With PET-MAD-S 1.6 (machine-learned potential), we obtain for Sn2Cd3SeTe4 (space group No. 8) a G_VRH of 4.28 GPa, an E_VRH of 12.17 GPa, a Poisson's ratio (Hill) of 0.423, a polycrystalline longitudinal sound velocity of 2.447 km/s, a polycrystalline shear wave velocity of 0.895 km/s and a θ_D from the mean sound velocity of 91.46 K.

Calculations on CsTlIn2ICl3 (space group No. 6) with PET-OMat-S (machine-learned potential) (remark: doubtful: it relaxed to a cell whose proportions differ from the given one's by over 8%) yield a G_VRH of 3.53 GPa, an E_VRH of 9.27 GPa, a Poisson's ratio (Hill) of 0.315, a polycrystalline longitudinal sound velocity of 1.804 km/s, a polycrystalline shear wave velocity of 0.939 km/s and a θ_D from the mean sound velocity of 90.34 K.